Simulation summary

According to PET-OMAD-S (machine-learned potential), rhombohedral In7P4Sb3 (No. 160) has a volume of 29.1 Å³ per atom.
At the vdW-DF2 level, orthorhombic MnMg4Se2Te3 (No. 44) (with the lattice vectors of Cd4MnSe2Te3) shows a net moment of 0.50 μB per atom.